[CCSD(T)//ωB97X-D3(BJ)] gas-phase ion-pair formation e⁻ + Ti(MeCp)H3 → Ti(MeCp)H2⁺ (rearranged) + H⁻ + e⁻ (remark: not checked against measurements; some of this molecule's thresholds have a large triples correction): thermochemical threshold at 0 K = 8.25 eV
[HISS] interstitial O in amorphous InGaZnO4 (cooled at 270 K/ps) (remark: a learned potential made the glass; not checked against measurements, and a related check on crystals missed): std. dev. among sites of the 0/-2 transition energy level w.r.t. the VBM = 0.27 eV
[PBEsol on r²SCAN geometries] vanadium aluminium carbide (P6₃/mmc), Mn interstitial: local magnetic moment on Mn = 0.68 μ_B
[r2SCAN] one helium atom introduced into the amorphous TiN structure, mean over cells, most stable site half filled in equilibrium with ideal He gas (remark: not checked against measurements; a learned potential made the glass): common logarithm of the gas pressure p (bar) at 25 °C = 21.3, common logarithm of the gas pressure p (bar) at 100 °C = 18.2, common logarithm of the gas pressure p (bar) at 400 °C = 12.6